Calculated properties

| Compound | System | Functional | Remark | Kinetic isotope effect on the forward rate, hydrogen over deuterium (at 125 °C) | Kinetic isotope effect on the forward rate, hydrogen over deuterium (at 400 °C) |
|---|---|---|---|---|---|
| O vacancy near the a-Al₂O₃/c-In₂O₃(001) (bixbyite) interface | 2.4 Å into the bixbyite In2O3 from interface 1, total charge 0, reaction: the O vacancy + H2 → 2 H on its cations | r²SCAN + harmonic transition-state theory | one path at one site in one model; only H's modes are counted; no tunnelling; not checked against measurements | 5.6 | 3.1 |